[ωB97M-V/SMD//B3LYP-D4] intermediate in the aqueous cleavage of the Ge-O bond of Ge(SiH3)3-OH (a cluster model of SiGe) by HF with H3O⁺, 3 further explicit waters, etchant at 1 mol/L, its parts already together, associative path; at this point: adduct: Wiberg bond index (WBI) for the Ge-O bond to the departing group = 0.18, intrinsic atomic orbital (IAO) charge on the Ge center = 0.32 e, q_IAO(leaving O) = -0.75 e, Wiberg bond index (WBI) for the new Ge-F bond = 0.42
[r²SCAN-D4/SMD//B3LYP-D4] Si-O bond cleavage of Si(OH)F2-OH by aqueous HF together with H3PO4, explicit solvation by 3 extra waters, 1 molar etchant in preassociated form, associative channel (remark: this method missed its lab check): ΔG of the reactant complex vs. separated reactants (25 °C) = 11.8 kJ/mol, G(TS1) − G(separated reactants) for Si–F formation at 25 °C = 25.4 kJ/mol, relative free energy ΔG of the adduct IM1 at 25 °C (separated reactants taken as zero) = -3.0 kJ/mol, Gibbs free energy of the second transition state (H transfer) relative to the separated reactants at 25 °C = 3.9 kJ/mol, free energy of intermediate 2 (an adduct) with respect to the isolated reactants at 25 °C = 7.5 kJ/mol, Gibbs free energy of the product complex relative to the separated reactants at 25 °C = 2.6 kJ/mol
[r2SCAN] amorphous In-Zn-O with In:Zn = 2:1, O atom (bonded to 2 In and 1 Zn; 2.61 Å from the defect) at interstitial H (charge -1; as H on metal; nearest metals Zn at 1.7 Å, In at 2.0 Å, Zn at 2.5 Å, In at 3.1 Å and In at 3.3 Å) (remark: not checked against measurements; a learned potential made the glass; usually not the lowest form at this charge; includes a lasting rearrangement of the glass; without the cell's charged background, about 0.2 eV higher per unit of positive charge; with the core hole its sign may differ): initial-state O 1s binding energy relative to the average for oxygen in the defect-free film = -0.28 eV, O 1s binding energy shift without final-state effects, relative to the same atom in the absence of the defect = -0.17 eV
[HSE06] alpha-aluminium oxide, C_O–Mg_Al complex, charge 0, spin 1/2, about C1 symmetry, nucleus: Al with 5 O at 1.79 to 2.06 Å and 1 C at 2.00 Å, 2.0 Å from the atom with the most spin (remark: the sign means little, as η is near 1): quadrupole coupling constant CQ(²⁷Al) = -6.67 MHz, asymmetry parameter η = 0.90
[r2SCAN] intergranular diffusion of hydrogen along the Σ5(210)[001] symmetrical tilt boundary of bcc molybdenum (remark: this method missed its lab check): interstitial H migration energy along [001] = 0.29 eV, interstitial H migration energy along [1-20] = 0.78 eV
[r2SCAN] V_O–2H complex near the interface of a-Al2O3 on a-SiO2, distance from interface 1 into the amorphous Al2O3: 2.6 Å (remark: one site in one model; a nearby site is lower; a lower state of another sort isn't counted; a lower structure may be missing; the passivant doesn't stay bonded at the defect; an unsure charge correction; not checked against measurements): energy released on binding 2 free H atoms, for EF = E_VBM of amorphous Al2O3 = 7.49 eV
[PBEsol on rescaled r²SCAN geometries] tantalum monocarbide (No. 225), unsupported nanowire of diameter 0.43 nm with its axis along [111], made, periodic Ta5C5 cell of 10 atoms, current parallel to the wire, at 300 K (remark: not checked against measurements; partly reconstructed from the ideal cut; very sensitive to the Fermi level; run without spin, though it may be magnetic): ballistic conductance for a Fermi level shift of -0.2 eV = 1.98 G₀, ballistic conductance for a Fermi level shift of -0.1 eV = 1.75 G₀, ballistic conductance for a Fermi level shift of +0.1 eV = 1.00 G₀, ballistic conductance for a Fermi level shift of +0.2 eV = 0.999 G₀
[RPBE//rev-vdW-DF2] Ir(EtCp)(cod) adsorbed on Ir(211) precovered with 7.7 CO per nm², 1.82 nm² cell, cod: 1,5-cyclooctadiene (remark: the same calculation in rev-vdW-DF2 missed its lab check on clean surfaces): adsorption energy, with more negative values meaning stronger binding = 0.78 eV
[binary-encounter-Bethe (BEB) theory on G0W0 levels//ωB97X-D3(BJ)] gaseous ReCl5, name: rhenium pentachloride (remark: not checked against measurements): total ionisation cross section σ_ion for 10 eV electrons = 0.0319 Å², total ionisation cross section σ_ion for 12 eV electrons = 0.583 Å², total ionisation cross section σ_ion for 15 eV electrons = 3.19 Å², total ionisation cross section σ_ion for 20 eV electrons = 8.79 Å², total ionisation cross section σ_ion for 30 eV electrons = 15.9 Å², total ionisation cross section σ_ion for 50 eV electrons = 21.4 Å²
[harmonic transition-state theory on optB88-vdW//rev-vdW-DF2] the reaction Ru(CH2CHCHCH2)(CO)3* → Ru(CO)3* + CH2CHCHCH2* on Ru(0001) precovered with 10.1 O per nm², 1.59 nm² cell (remark: the same calculation in rev-vdW-DF2 missed its lab check on clean surfaces' barriers; the barrier may be too high, as the path starts above the reactants' lowest state; only an estimate, as no saddle converged; may be too fast, as any rise to the separated fragments isn't counted): log10 of the reactive sticking coefficient at 300 °C, neglecting site blocking by the layer = 0.0
[HSE06-D3(BJ)//r²SCAN+rVV10] bare monoclinic HfO2(001), etch step CH2F2(g) → CH2F (on 1 Hf and 1 O) + F (on 2 Hf), with the surface's Hf-O parted (CH2F2 breaking its C-F bond), 1.06 nm² cell (remark: not checked against measurements; the surface is metastable, as it has a lower form): energy barrier from the adsorbed state = 1.23 eV, energy of the transition state relative to the isolated reactants = 0.57 eV, Eb,rev = 3.90 eV
[HSE06] h-boron nitride, Mg_B–H_i complex, at the experimental lattice parameters, q = +1, point group C1, nearly Cs: H-N bond distance at the defect site = 1.017 Å, d(H···N) from the defect H to the closest acceptor it faces = 2.124 Å
[r2SCAN] amorphous In-Ga-Zn oxide (In:Ga:Zn = 2:1:2), In atom (bonded to 5 O; to 6 O without the defect; 3.45 Å from the defect) at interstitial H (charge -1; as a hydroxyl; nearest metals Zn at 2.5 Å, In at 2.8 Å, In at 3.0 Å, In at 3.1 Å and Zn at 3.2 Å) (remark: not checked against measurements; a learned potential made the glass; metals trap two of the electrons, and in HSE06 such forms are almost never as stable as charge +1; without the cell's charged background, about 0.2 eV higher per unit of positive charge; with the core hole its sign may differ): initial-state In 1s binding energy relative to the average for indium in the defect-free film = -0.42 eV, In 1s binding energy shift without final-state effects, relative to the same atom in the absence of the defect = 0.12 eV
[rev-vdW-DF2] hydroxylated monoclinic ZrO2(-111), with 4.5 bridging OH per nm², band of the bend of OH bonded to Hf and Zr (the higher in wavenumber of 2 such; one mode per cell) at the reacting site after the step O-H* + HfCl4 → O-HfCl3* + HCl, 1.3 nm² cell (remark: not checked against measurements; the product may have lower forms): infrared band strength per cell for out-of-plane polarisation = 48 km/mol
[HSE06 ΔSCF on r²SCAN+rVV10 geometries] (10-10)-oriented β-Si3N4 with surface concentrations of 4.5 × 10¹⁴ NH2/cm² and 4.5 × 10¹⁴ NH/cm², Zr atom (bonded to 4 Cl, and to 2 N of the surface) of intact adsorbed ZrCl4, coverage = 0.76/nm2 (remark: its lab check passed, but had no case like this; its calibration, in a metal, may not carry over; less sure for a transition metal in a compound): BE(Zr 3d5/2) relative to E_vac of the surface prior to adsorption (single-line experimental calibration) = 186.25 eV
[r2SCAN] amorphous Ga-Zn oxide (Ga:Zn = 5:1), O atom (neighbours Ga at 1.91 Å (which has 4 O), Ga at 1.93 Å (4 O), Ga at 2.00 Å (4 O); 2.1 Å from the defect) at an O vacancy (charge +2; the missing O was bonded to 3 Ga; nearest metals Ga at 1.9 Å, Ga at 2.8 Å, Ga at 2.9 Å, Ga at 3.1 Å and Ga at 3.6 Å) (remark: such values missed their lab check; a learned potential made the glass; includes a lasting rearrangement of the glass): C_Q(¹⁷O) = 7.40 MHz, electric field gradient asymmetry parameter = 0.20
[r2SCAN] wurtzite gallium(III) nitride, Mg_Ga–Sc_Ga complex, charge state -1: atoms-in-molecules (AIM) charge of one nitrogen atom 1.2 Å from the defect's center = -1.77 e, atoms-in-molecules (AIM) charge of one nitrogen atom 2.2 Å from the defect's center = -1.68 e, average net Bader charge of 2 nitrogen atoms at a distance of 2.6 Å from the defect centre = -1.72 e, atoms-in-molecules (AIM) charge of one gallium atom 2.8 Å from the defect's center = 1.60 e, average net Bader charge of 2 nitrogen atoms at a distance of 3.2 Å from the defect centre = -1.67 e, atoms-in-molecules (AIM) charge of one nitrogen atom 3.5 Å from the defect's center = -1.72 e
[r²SCAN+rVV10] short-circuited TiN(111)/wz-Al0.67Sc0.33N(0001)/TiN(111) heterostructure with each electrode terminated by its Ti plane, 8 cation planes thick, ordered alloy with zigzag chains of the rarer cation, rock-salt TiN strained to fit the film, single domain, with In in place of all the outermost cations at its top interface, polarized toward the top interface (remark: not checked against measurements; the electrode is strained by up to 5.6%; an interface reacted): internal electric field along the film normal (positive along the polarization) = 3.8 MV/cm
[rev-vdW-DF2//r²SCAN+rVV10] initially unpassivated gold (111) surface with chlorine adsorbed to an areal density of 3.4 atoms/nm², reaction 1/2 Cl2(g) → Cl(surface), lateral cell area of 0.87 nm² (remark: r2SCAN+rVV10 missed its lab check): mean differential reaction energy over the range from zero to this coverage = -1.03 eV, mean energy change of the reaction on going from 1.1 nm⁻² to this coverage = -1.02 eV
[r²SCAN+rVV10] (101)-oriented alpha-cristobalite SiO2 with 4.9 Q3 Si-OH surface sites per nm², band of the Si-O stretch of O bonded to Si and Ta (mixed with the motion of the slab's own bonds; one mode per cell) at the reacting site before the step Ta-O-H* + HfCl4 → Ta-O-HfCl3* + HCl (earlier: TaCl5 binds at O-H and loses Cl as HCl, then H2O replaces the grafted group's Cl with OH, releasing HCl (four times)), lateral cell size 1.6 nm² (remark: such values missed their lab check in r2SCAN+rVV10): band position (harmonic approximation) = 1042 1/cm, harmonic wavenumber ν̃ of the deuterated analogue (D instead of H) = 1040 1/cm
[HSE06 on r²SCAN geometries] amorphous In-Zn oxide (In:Zn = 5:1), In atom (bonded to 6 O at 2.08 to 2.40 Å), defect-free, quenched sample 3 (remark: such values missed their lab check, which had only other elements; a learned potential made the glass): ¹¹⁵In C_Q = -281 MHz
[PBEsol] metallic rhodium (No. 225), [1-12]-oriented step edge on the (110) face, unreconstructed monolayer-high step modeled by a (11 9 -1) vicinal slab with 10.9 Å terraces, at the Rh site having 6 neighbors within a radius of 3.20 Å: outward displacement from the bulk position normal to the vicinal surface = -0.16 Å, average bond length change relative to bulk = -3.0 %, mean energy of the filled d states (EF set to zero) = -2.24 eV
[HSE06] diamond cubic silicon, B_Si–Pt_Si complex, lowest-energy configuration for each charge state: lowest principal value of the elastic dipole tensor for q = -1, EF = E_VBM (positive = expansive) = -18.4 eV, intermediate principal value of the elastic dipole tensor (positive = expansive) for charge state -1, Fermi level at the VBM = -18.4 eV, largest elastic dipole eigenvalue at charge -1, Fermi energy at the valence-band maximum (positive if the lattice expands) = -3.7 eV
[HSE06 + transition-state theory with a kT/h prefactor] missing O atom near the interface of a HfSiO4 film on Si(001), 7.1 Å into the amorphous HfSiO4 from interface 1, the upper (001) face of Si against HfSiO4, total charge +1, reaction: H in the O vacancy → the vacancy + H on a nearby anion (remark: one path at one site in one model; the products have a lower arrangement; not checked against measurements): log10 kr (s⁻¹, ZPE-corrected, T = 125 °C) = 9.1, log10 kr (s⁻¹, ZPE-corrected, T = 400 °C) = 10.9
[r²SCAN+rVV10] initially unpassivated palladium (111) surface with chlorine adsorbed to an areal density of 15.3 atoms/nm², removal of one surface atom as PdCl2(g), lateral cell area of 0.79 nm² (remark: not checked against measurements; a rebuilt layer, which a real surface needn't reach; an upper bound; its electronic state is in doubt; r2SCAN+rVV10's magnetism here may be an artefact): energy required for removal at the least strongly held site found, any ligands being taken from the surface = 3.95 eV
[HSE06 on r²SCAN geometries] amorphous In-Ga-O with In:Ga = 1:5, O atom (bonded to 3 Ga; 2.55 Å from the defect) at an O vacancy holding one H (charge -1; as H on metal; the missing O was bonded to 3 Ga; nearest metals Ga at 1.7 Å, Ga at 1.8 Å, Ga at 2.2 Å, In at 3.2 Å and Ga at 3.4 Å) (remark: such values missed their lab check; a learned potential made the glass; metals trap two of the electrons, and in HSE06 such forms are almost never as stable as charge +1): C_Q(¹⁷O) = 6.85 MHz
[RPBE on rescaled r²SCAN geometries] Ta2N (P-3m1), free-standing 0.47 nm thick (01-11) film, 6 atomic layers, both faces Ta-terminated and cut 0.18 Å above the next N layer, 300 K, current along [11-2-3] (remark: not checked against measurements): Sharvin conductance per unit width with EF shifted by -0.2 eV = 2.29 G₀/nm, Sharvin conductance per unit width with EF shifted by -0.1 eV = 2.94 G₀/nm, Sharvin conductance per unit width with EF shifted by +0.1 eV = 6.18 G₀/nm, Sharvin conductance per unit width with EF shifted by +0.2 eV = 6.68 G₀/nm
[HSE06 on r²SCAN geometries] In-Ga-Zn oxide (amorphous, 1:1:4 metal atomic ratio), Zn atom (neighbours O at 1.93, 1.94 and 2.05 Å; H at 1.86 Å; nearest metal Zn at 2.91 Å; 1.86 Å from the defect) at an O vacancy holding one H (charge +1; as H on metal; the missing O was bonded to 2 In and 2 Zn; nearest metals In at 1.9 Å, Zn at 2.0 Å, Zn at 2.2 Å, In at 3.0 Å and Ga at 3.0 Å) (remark: such values missed their lab check; a learned potential made the glass): electric quadrupole interaction constant C_Q(⁶⁷Zn) = 31.1 MHz, electric field gradient asymmetry parameter = 0.30
[harmonic transition-state theory on r²SCAN+rVV10//rev-vdW-DF2] elimination of one N(CH3)2 ligand from surface-bound Al(N(CH3)2)2(cyclopentadienyl), leaving Al(N(CH3)2)(cyclopentadienyl)* and N(CH3)2* on the Al-terminated (10-11) face of Ni2Al3 (remark: the same calculation in rev-vdW-DF2 missed its lab check on barriers): log10 of the reverse rate coefficient in s⁻¹ per surface site at 300 °C, for unit coverages of the reacting species = 2.6, log10 of the reaction probability per incident gas molecule at 300 °C = 0.0
[rev-vdW-DF2] SiF2I(ads) → SiFI(ads) + F(ads) on CoSi2(110) with mixed Co/Si termination (remark: this method missed its lab check): reaction barrier measured from the adsorbed reactant = 0.86 eV
[ωB97M-V/SMD//B3LYP-D4] intermediate in the aqueous cleavage of the Si-Br bond of Si(SiH3)3-Br (a cluster model of silicon after a halogen's etch) by water, 4 further explicit waters, in pure water, associative path; at this point: adduct: Wiberg bond index (WBI) for the Si-Br bond to the departing group = 0.25, intrinsic atomic orbital (IAO) charge on the Si center = 0.34 e, q_IAO(leaving Br) = -0.69 e, Wiberg bond index (WBI) for the new Si-O bond = 0.48
[PBE0-D3(BJ)/SMD//B3LYP-D4] aqueous reaction of water with the TiO2 model cluster Ti(OH)2F-OTi(OH)3 that breaks the Ti–O bond, microsolvated by 3 additional waters, hydrolysis in pure water (remark: this method missed its lab check; includes the metal's uptake of water; the metal may hold too few waters; forms with a further bridge, which can be much lower, were left out): ΔG of the reactant complex vs. separated reactants (25 °C) = -4.2 kJ/mol, Gibbs free energy of the product complex relative to the separated reactants at 25 °C = 29.3 kJ/mol